First-principles data

At the r2SCAN shifted to the HSE06 gap level, monoclinic Cs2KMnC6N6 (space group P2_1/c) shows a 589 nm refractive index for polarization 17° off the c-axis of 1.61, an index of refraction along b at a wavelength of 589 nm of 1.61 and an index of refraction at 51° to the a-axis for a wavelength of 589 nm of 1.62.